Calculated properties

[GFN1-xTB (tight binding)] tungsten disulphide [P63/mmc, hexagonal], +1% biaxial strain in the (0001) plane: E_strained − E_unstrained = 2.480 meV per atom, ⟨σ∥⟩ (tension positive) = 2.295 GPa
[PET-OMAD-S (machine-learned potential)] Ge2Si [C2/m], +0.5% biaxial strain in the (010) plane: E_strained − E_unstrained = 0.526 meV per atom, ⟨σ∥⟩ (tension positive) = 0.763 GPa
[rigid-ion Morse (force field)] ZnNi3O4 [R-3m], -1% biaxial strain in the (0001) plane: E_strained − E_unstrained = 2.290 meV per atom, ⟨σ∥⟩ (tension positive) = -4.072 GPa
[PET-OMat-S (machine-learned potential)] N2 Nb1 Zr1 [P-6m2, hexagonal], +1.5% uniaxial strain along [11-20]: E_strained − E_unstrained = 3.076 meV per atom, uniaxial tensile stress (negative in compression) = 5.937 GPa
[PET-MAD-S 1.6 (machine-learned potential)] ScBSe3 [I-4m2], +1.5% biaxial strain in the (001) plane: E_strained − E_unstrained = 5.873 meV per atom, ⟨σ∥⟩ (tension positive) = 2.950 GPa
[DFT (PBE)] Hf1 Nb1 Se6 Zr1, two-dimensional crystal, -0.75% biaxial strain in its plane: E_strained − E_unstrained = 1.193 meV per atom, average in-plane stress (tensile positive) = -0.622 N/m
[LAK] aluminum arsenide, -3% biaxial strain in the (001) plane, other dimensions held: E_strained − E_unstrained = 23.99 meV per atom, ⟨σ∥⟩ (tension positive) = -5.746 GPa
[MACE-MPA-0 (machine-learned potential)] Al2 La1 O6 Y1 [R32, rhombohedral], -3% uniaxial strain along [0001], other dimensions held: E_strained − E_unstrained = 11.93 meV per atom, uniaxial tensile stress (negative in compression) = -12.16 GPa
[DFT (PBEsol)] Ge1 Hf1 Ni1 Si1 [Pm, monoclinic], -1.2% biaxial strain in the (001) plane (remark: doubtful): E_strained − E_unstrained = 2.602 meV per atom
[PET-OMAD-S (machine-learned potential)] MnP-type palladium monogermanide, +1.2% shear strain between [100] and [001]: E_strained − E_unstrained = 0.553 meV per atom, tangential stress = 0.943 GPa
[DFT (PBE)] Al1 As3 Ga2 [Imm2, orthorhombic], -0.75% biaxial strain in the (001) plane: E_strained − E_unstrained = 0.677 meV per atom, ⟨σ∥⟩ (tension positive) = -0.809 GPa
[DFT (PBEsol)] BST50 [Amm2, orthorhombic], -4.5% uniaxial strain along [001], other dimensions held: E_strained − E_unstrained = 24.04 meV per atom, uniaxial tensile stress (negative in compression) = -15.17 GPa
[CHGNet 0.3.0 (machine-learned potential)] Co1 Ru3 Si4 [Pm, monoclinic], +0.75% uniaxial strain along [100]: E_strained − E_unstrained = 0.244 meV per atom, uniaxial tensile stress (negative in compression) = 0.519 GPa
[MACE-MPA-0 (machine-learned potential)] Hf5 N6 Sn1 [C2/m, monoclinic], -2.4% biaxial strain in the (010) plane: E_strained − E_unstrained = 12.35 meV per atom, ⟨σ∥⟩ (tension positive) = -7.443 GPa
[DFT (PBEsol)] monoclinic zirconium dioxide, +3% biaxial strain in the (001) plane, other dimensions held: E_strained − E_unstrained = 30.91 meV per atom, ⟨σ∥⟩ (tension positive) = 13.24 GPa
[r2SCAN meta-GGA] In2 N3 Sc1 [Cmc21, orthorhombic], +1% uniaxial strain along [001], other dimensions held: E_strained − E_unstrained = 0.759 meV per atom, uniaxial tensile stress (negative in compression) = 1.907 GPa